Computed values

Q: What does DFT-PBE give for YSc2In2N5 in Imm2?
A: The ΔE_mix vs. Immm Sc3In2N5 and Immm Y3In2N5 is 17.08 meV/atom.